Calculations on the etch step (*O)3SiF + HF(g) + HF(g) → (*O)2SiF2 + *OH + HF(g) (HF breaking the Si-O back bond, with a second HF as the proton's relay) on α-cristobalite SiO2(101) with a single-silanol density of 4.9 × 10^14 cm⁻² (lateral cell area of 1.63 nm²) with transition-state theory on rev-vdW-DF2//r2SCAN+rVV10 (remark: r2SCAN+rVV10 missed its lab check on barriers) yield a lg(k/s⁻¹) at 25 °C, reactant already adsorbed of -11.3, a lg(k/s⁻¹) at 250 °C, reactant already adsorbed of -1.3 and a lg(k/s⁻¹) at 600 °C, reactant already adsorbed of 3.9.